First-principles data

Ta7Ru6B8 [P6/m] by DFT (r2SCAN) → mean net atomic charge of Ta from Bader analysis 1.50 e, mean net atomic charge of Ru from Bader analysis -0.62 e, mean net atomic charge of B from Bader analysis -0.85 e